Calculated properties

LDA predicts that CdGa2 (space group I4/mmm) has an electronic DOS in a window of about ±0.2 eV centered on the Fermi energy of 0.402 states/eV per atom and an avg. Fermi velocity vF of 11.95 10⁵ m/s.
optB88-vdW gives Ti2TaSn (space group P4_2/mmc) an electronic DOS in a window of about ±0.2 eV centered on the Fermi energy of 1.662 states/eV per atom.
LDA predicts that W2IrAg (space group Pmm2) (at 4 GPa) has an electronic DOS in a window of about ±0.2 eV centered on the Fermi energy of 0.667 states/eV per atom and an avg. Fermi velocity vF of 3.963 10⁵ m/s.
rev-vdW-DF2 predicts that MgScAl6 (space group P4/mmm) has an electronic DOS in a window of about ±0.2 eV centered on the Fermi energy of 0.415 states/eV per atom.
vdW-DF predicts that TiSnS2Se2 (space group C2/m) (+1.6% biaxial strain in the (100) plane, other dimensions held) has an electronic DOS in a window of about ±0.2 eV centered on the Fermi energy of 0.252 states/eV per atom.
r²SCAN predicts that VZnGa (space group P6_3/mmc) has an electronic DOS in a window of about ±0.2 eV centered on the Fermi energy of 0.564 states/eV per atom, a spin polarization near EF of 6.05 % and a largest on-site spin moment of 1.653 Bohr magnetons.
GGA-PBEsol predicts that Ti2AlC MAX phase has an electronic DOS in a window of about ±0.2 eV centered on the Fermi energy of 0.333 states/eV per atom.
r²SCAN+SOC gives Zr3ReAl3Si2 (space group P-62m) (+3% uniaxial strain along [0001]) an electronic DOS in a window of about ±0.2 eV centered on the Fermi energy of 0.508 states/eV per atom.